Calculated properties

DFT (r2SCAN) gives GaMn5O8 (I-4m2, no. 119) (remark: the magnetic order is undecided) a largest atomic moment of 3.79 μB, a magnetisation of 0.00 T, a size of the spin polarisation at Fermi level of 0.0 % and a lead of parallel spins over the best other order of -50.5 meV per magnetic atom.
DFT (r2SCAN) predicts that TcCoLu2O6 (P21/m, no. 11) has a net magnetic moment of 0.0 μB/atom.